{"formula": "ferroelectric Pca2_1 Hf0.5Zr0.5O2(001) film sandwiched between W(110) electrodes under short-circuit conditions", "case": "8 cation planes thick, ordered alloy, bcc W strained to fit the film, abrupt single-domain model, polarization counted from cubic fluorite, with La in place of all the outermost cations and 1/2 O removed for each outermost cation at its top interface, polarized away from the top interface, at the interface that the polarization points toward", "xc": "r²SCAN+rVV10", "remark": "not checked against measurements", "areal density of contacts between oxygen in the film and tungsten in the electrode [per nm²]": 8.8, "d_min(O_film–W_electrode) [angstrom]": 2.01, "mean separation of film O and electrode W atoms in contact across the interface [angstrom]": 2.09, "areal density of contacts between zirconium in the film and tungsten in the electrode [per nm²]": 15.1, "d_min(Zr_film–W_electrode) [angstrom]": 2.83, "mean separation of film Zr and electrode W atoms in contact across the interface [angstrom]": 3.27}